| formula | symmetry | method | dimensionless figure of merit at 900 K, optimized over hole concentration, with the phonon thermal conductivity scaled from 300 K |
|---|---|---|---|
| monoclinic Sn2P2Se6 | P21/c, No. 14 | derived from AMSET without the carriers' screening of phonons (r²SCAN's bands fitted to HSE06's, with spin-orbit coupling), and from the phonons' Boltzmann equation (r²SCAN+rVV10) | 0.91 |